crystal & space group & case & method & remark & isotropic component of the ⁹¹Zr hyperfine tensor [MHz] \\
\hline
monoclinic ZrO$_{2}$ & P2$_{1}$/c, No. 14 & Ge$_{Zr}$-Ge$_{Zr}$ complex, charge +1, spin 1/2, about Ci symmetry, nucleus: Zr with 7 O at 2.04 to 2.29 Å, 4.81 Å from the atom with the most spin, mean of 2 alike & PBEsol on HSE06 geometries & the isotropic part is numerically unsure by about 3 MHz; the isotropic part lacks core polarization & 0.49 \\